{"compound": "Σ21 (541)[-111] symmetric tilt grain boundary in fcc Au", "method": "DFT-r2SCAN", "remark": "may depend on the cell's size", "shortest Au–Au interatomic distance [Å]": 2.67}